Calculated properties

4H-SiC(0001), with one H on each top Si atom, etch step (*C)3Si• + CH3Cl(g) → (*C)3SiCl + CH3(g) (the dangling bond taking Cl from CH3Cl), 0.98 nm² cell by r2SCAN+rVV10 (remark: on the hexagonally stacked one of this polytype's two terraces; so low a frequency is only rough) -> lower bound on the transition state's imaginary frequency 153 cm-1
(101) face of α-cristobalite (SiO2) bearing 4.9 single silanols (≡Si–OH) per square nanometre, reaction O-SiH2(SiH3)* + NH3 → O-SiH2(NH2)* + SiH4 (co-reactant's ligand exchange; following O-H* + Si3H8 → O-SiH2(SiH3)* + SiH4; the grafted Si is bonded to one O of the surface), 1.63 nm² cell by r2SCAN+rVV10 (remark: so low a frequency is only rough) -> lower bound on the transition state's imaginary frequency 199 cm-1
H-saturated Si(100)-2×1 (two H per dimer, one on each Si), reaction Si-H* + SiH2(NHtBu)2 → Si-NHtBu* + SiH3(NHtBu) (ligand's swap with surface hydrogen), 1.18 nm² cell by r2SCAN+rVV10 (remark: so low a frequency is only rough) -> lower bound on the transition state's imaginary frequency 80 cm-1